DFT results

r2SCAN+rVV10 with HSE06 band edges run on rhombohedral GeTe, F substitutional on Te (remark: this method missed its lab check) finished: max. stable charge state q = 1 e, lowest charge state that is stable = -1 e
dielectric-dependent range-separated hybrid r2SCAN run on Sn substituting for W in free-standing monolayer 2H-WSe₂ finished: upper limit of the stable charge-state range = 1 e, stable charge state, min. = -2 e